## Zr₄CoRu₃ (#123)
DFT-r2SCAN results
unscreened Drude plasma energy: 4.10 eV
smallest principal value of unscreened ħω_p: 3.41 eV
lowest plasmon excitation energy: 12.83 eV
solar absorptance αs (opaque): 46 %
T_vis of a 10 nm film: 22 %
spectral extent of optical hyperbolicity: 0.00 eV